Simulation summary

Ce2MgCu2 (space group P4/mbm); r2SCAN; magnitude of the Cu quadrupole coupling constant: 28.1 MHz; highest Cu NQR frequency: 14.5 MHz